ReMoW2S8, sheet by GGA-PBEsol -> E<sub>vac</sub> − E<sub>F</sub> 4.26 eV
Cu3Al (space group P21/m), (010) surface, 5.4 Å film by GGA-PBEsol -> E<sub>vac</sub> − E<sub>F</sub> 4.28 eV